Compound	Space group	System	Theory	Remark	Result	experiment
cubic perovskite BiAlO3	Pm-3m	-	GW (G₀W₀@PBE)	-	calculated smallest direct gap 2.530 eV	-
ZnSnPAs	Pmm2	-	DFT (r2SCAN)	without LO-TO splitting	top optical phonon 319 cm-1	-
SiS2-type beryllium iodide	-	-	r²SCAN+D3(BJ)	doubtful	hole mass (harmonic mean over directions) 0.741 m_e	-
CuAu-ordered AlGaN$_{2}$	P$\bar{4}$m2	-	DFT (r2SCAN)	-	energy relative to the Pmn21 structure 10.16 meV/atom	-
AlScLa$_{2}$O$_{6}$	P4/mmm	external pressure of 6 GPa	DFT (PBE)	-	calculated band gap 3.04 eV	-
NbTeSe	-	sheet	DFT (PBE)	-	density of states within about 0.2 eV of the Fermi level 0.676 states/eV per atom	-
zinc telluride	-	+1.6% equibiaxial strain in (001), other strain components zero	DFT (PBEsol)	doubtful	mean electronic relative permittivity 9.276; long-wavelength refractive index (mean over directions) 3.046	unstrained ZnTe (F-43m): refractive index = 3.1 (single crystal, at 590 nm); unstrained ZnTe (sphalerite, F-43m): electronic permittivity = 7.28
K4ZnBi2	C222_1	-	DFT (PBEsol)	-	energy of formation -0.35 eV/atom	-